{"compound": "ordered Mg0.5Zn0.5Se", "space_group": "Cm", "system": "electron carriers", "method": "r2SCAN + SOC", "S (600 K, doping 1e+18 cm⁻³) [μV K⁻¹]": -364, "S (600 K, doping 1e+19 cm⁻³) [μV K⁻¹]": -178, "S (600 K, doping 1e+20 cm⁻³) [μV K⁻¹]": -55}
{"compound": "fergusonite neodymium niobate", "system": "at 300 K", "method": "DFT-r2SCAN", "median mean free path Λ of thermal energy carriers [nm]": 12, "median phonon group velocity (heat-carrying modes) [km s⁻¹]": 2.9, "τ_median of heat-conducting phonons [ps]": 3.9}
{"compound": "Sc2GeS4", "space_group": "Pnma", "method": "DFT-r2SCAN", "centroid of the Sc-projected phonon DOS [cm^-1]": 209, "centroid of the Ge-projected phonon DOS [cm^-1]": 104, "centroid of the S-projected phonon DOS [cm^-1]": 229}
{"compound": "SnAuLa", "space_group": "P63mc", "method": "DFT-r2SCAN", "vib. free energy (50 K) [meV per atom]": 16, "vib. free energy (100 K) [meV per atom]": 7, "vib. free energy (200 K) [meV per atom]": -25, "vib. free energy (298 K) [meV per atom]": -69, "vib. free energy (600 K) [meV per atom]": -248, "vib. free energy (1000 K) [meV per atom]": -546}